Calculated properties

Within r2SCAN ΔSCF, an In atom (with a share of the trapped electrons; neighbours O at 2.08, 2.12 and 2.17 Å; nearest metal Ga at 2.51 Å; 5.37 Å from the defect) at an O vacancy holding one H (charge -1; as H on metal; the missing O was bonded to 3 Ga; nearest metals Ga at 1.6 Å, Ga at 2.1 Å, Ga at 2.9 Å, In at 3.1 Å and In at 3.4 Å) in amorphous In-Ga oxide (In:Ga = 1:2) (remark: not checked against measurements; a learned potential made the glass; metals trap two of the electrons, and in HSE06 such forms are almost never as stable as charge +1; includes a lasting rearrangement of the glass; without the cell's charged background, about 0.2 eV higher per unit of positive charge) is found to have a core-level In 3d binding-energy shift (relative to its element's mean in the defect-free film) of -0.11 eV.
Within HSE06 ΔSCF on r2SCAN geometries, an In atom (with a share of the trapped electrons; neighbours O at 2.11, 2.24, 2.36 and 2.37 Å; nearest metal In at 2.82 Å; 2.71 Å from the defect) at interstitial H (charge -1; as a hydroxyl; nearest metals In at 2.5 Å, In at 2.6 Å, In at 2.7 Å, In at 2.8 Å and In at 2.9 Å) in In2O3 with an amorphous structure (remark: not checked against measurements; a learned potential made the glass; it may ionize in a larger cell; metals trap two of the electrons, and in HSE06 such forms are almost never as stable as charge +1; includes a lasting rearrangement of the glass; without the cell's charged background, about 0.2 eV higher per unit of positive charge) is found to have a core-level In 3d binding-energy shift (relative to its element's mean in the defect-free film) of 0.05 eV.
An In atom (with a share of the trapped electrons; neighbours O at 2.11, 2.12, 2.21, 2.48 and 2.48 Å; nearest metal In at 3.02 Å; 4.49 Å from the defect) at an O vacancy holding one H (charge -1; as H on metal; the missing O was bonded to 2 In, 1 Ga and 1 Zn; nearest metals Zn at 1.8 Å, Ga at 2.0 Å, In at 2.2 Å, In at 2.6 Å and In at 3.3 Å) in amorphous In-Ga-Zn oxide (In:Ga:Zn = 3:2:1) was studied in HSE06 ΔSCF on r2SCAN geometries (remark: not checked against measurements; a learned potential made the glass; it may ionize in a larger cell; metals trap two of the electrons, and in HSE06 such forms are almost never as stable as charge +1; includes a lasting rearrangement of the glass; without the cell's charged background, about 0.2 eV higher per unit of positive charge), where its core-level In 3d binding-energy shift (relative to its element's mean in the defect-free film) equals -0.60 eV.
Within HSE06 ΔSCF on r2SCAN geometries, the nearest metal to an H on metal at an O vacancy holding two H (charge +2) in a-InGaZnO (In:Ga:Zn = 4:1:1) (remark: not checked against measurements; a learned potential made the glass; without the cell's charged background, about 0.2 eV higher per unit of positive charge; some sites aren't minima in HSE06; some sites include a lasting rearrangement of the glass) is found to have a core-level In 3d binding-energy shift (relative to its element's mean in the defect-free film, mean over 6 sites where that is In) of 0.23 eV, a core-level In 3d binding-energy shift (relative to its element's mean in the defect-free film, lowest of 6 sites where that is In) of -0.03 eV, a core-level In 3d binding-energy shift (relative to its element's mean in the defect-free film, highest of 6 sites where that is In) of 0.48 eV, a core-level In 3d binding-energy shift (relative to its element's mean in the defect-free film, mean over the 3 sites where it's bonded to 4 O and 1 H) of 0.32 eV and a core-level In 3d binding-energy shift (relative to its element's mean in the defect-free film, mean over the 3 sites where it's bonded to 5 O and 1 H) of 0.14 eV.
Within r2SCAN ΔSCF, the nearest metal to an H on metal at an O vacancy holding one H (charge +1) in a-In-Ga-O (cation ratio In:Ga = 2:1) (remark: not checked against measurements; a learned potential made the glass; without the cell's charged background, about 0.2 eV higher per unit of positive charge; some sites include a lasting rearrangement of the glass) is found to have a core-level In 3d binding-energy shift (relative to its element's mean in the defect-free film, mean over 10 sites where that is In) of 0.19 eV, a core-level In 3d binding-energy shift (relative to its element's mean in the defect-free film, lowest of 10 sites where that is In) of -0.30 eV, a core-level In 3d binding-energy shift (relative to its element's mean in the defect-free film, highest of 10 sites where that is In) of 0.52 eV, a core-level In 3d binding-energy shift (relative to its element's mean in the defect-free film, mean over the 3 sites where it's bonded to 4 O and 1 H) of 0.18 eV and a core-level In 3d binding-energy shift (relative to its element's mean in the defect-free film, mean over the 5 sites where it's bonded to 5 O and 1 H) of 0.26 eV.